compound  system  theory  remark  result
(-111) facet of monoclinic HfO<sub>2</sub> bearing 2.3 terminal and 2.3 bridging hydroxyl (OH) groups per square nanometer  MoCl5 adsorbed on a full inhibitor layer of (dimethylamino)trimethylsilane (bound by SiMe3(NMe2) + H* → SiC3H9* + C2H7N; 3.1 per nm²), less one molecule per cell,, simulation cell cross-section 1.31 nm²  rev-vdW-DF2//r2SCAN+rVV10  not checked against measurements; the reference layer relaxed to a lower form  non-dissociative adsorption energy (negative if bound) -0.96 eV
W(110) (clean surface)  reaction Hf(NMe2)4 → C8H23HfN4* + H* (by C-H scission; Hf(NMe2)4 = tetrakis(dimethylamido)hafnium) at a full inhibitor layer of acetone (bound by acetone → C3H5O* + ½ H2; 4.7 per nm²), less one molecule per cell,, lateral cell area 1.48 nm², under 10 Pa of gas  transition-state theory on optB88-vdW//r2SCAN+rVV10  not checked against measurements; assumes that the H is carried off; with estimated vibrations  log10(net TOF / s⁻¹) at 150 °C, without competing reactions -2.6; log10(net TOF / s⁻¹) at 250 °C, without competing reactions -3.4; log10(net TOF / s⁻¹) at 350 °C, without competing reactions -3.9
bare Cu(100)  reaction HfCp(NMe2)3 → C11H22HfN3* + H* (by C-H scission; HfCp(NMe2)3 = (cyclopentadienyl)tris(dimethylamido)hafnium), 1.01 nm² cell, gas at 10 Pa  transition-state theory on optB88-vdW//r2SCAN+rVV10  r2SCAN+rVV10 missed its lab check on sticking probabilities; crowded by its periodic images  log10(k_−1/s⁻¹) for the reverse step at 250 °C 6.8; decadic logarithm of the reaction probability per incident molecule at 250 °C -7.5
clean TiN(100)  reaction RuCpEt(CO)2 → RuC9H10O2* (in which its C bonds to the surface's N; RuCpEt(CO)2 = dicarbonyl(cyclopentadienyl)(ethyl)ruthenium), simulation cell cross-section 1.16 nm²  RPBE//r2SCAN+rVV10  r2SCAN+rVV10 missed its lab check on barriers; the saddle may be that of another motion  activation barrier from the adsorbed state 1.24 eV; ΔE‡ relative to the separated reactants 1.70 eV
amorphous SiO<sub>2</sub> surface with an OH density of 4.1 nm⁻²  reaction O-H* + MoO2Cl2 → O-MoO2Cl* + HCl at a full inhibitor layer of (dimethylamino)dimethyl(octyl)silane (bound by SiMe2(nOct)(NMe2) + H* → SiC10H23* + C2H7N; 2.8 per nm²), simulation cell cross-section 1.45 nm²  r2SCAN+rVV10  an unconfirmed saddle; one patch of a glass that a learned potential made; the slab has a lower form  Bader charge of the reacting O atom at the transition state -1.42 e; Bader charge of the reacting H atom at the transition state 0.49 e; Bader charge of the reacting Mo atom at the transition state 2.56 e; Bader charge of the reacting Cl atom at the transition state -0.54 e
amorphous Al<sub>2</sub>O<sub>3</sub> with a surface F density of 7.2 nm⁻²  tricarbonyl(trimethylenemethane)ruthenium adsorbed on a full inhibitor layer of (dimethylamino)trimethylsilane (bound by SiMe3(NMe2) → SiMe3(NMe2)*; 0.9 per nm²), lateral cell area 1.11 nm², under 10 Pa of gas  transition-state theory on r2SCAN+rVV10  not checked against measurements; one patch of a glass that a learned potential made; the slab has a lower form; with estimated vibrations  log10 of the equilibrium site occupancy (fraction of sites) by the intact molecule at 250 °C, neglecting reactions -5.8
Ru(0001) (clean surface)  H2O adsorbed on a full inhibitor layer of N,N-dimethylaniline (bound by PhNMe2 → C8H10N* + ½ H2; 1.9 per nm²), simulation cell cross-section 1.57 nm²  rev-vdW-DF2//r2SCAN+rVV10  r2SCAN+rVV10 missed its lab check on layers' densities and losses  non-dissociative adsorption energy (negative if bound) -0.38 eV